Within DFT-r2SCAN, Y2Ag3Pt3P2 in Fmm2 is found to have a mean distance from Ag to its nearest neighbour of 2.505 Å.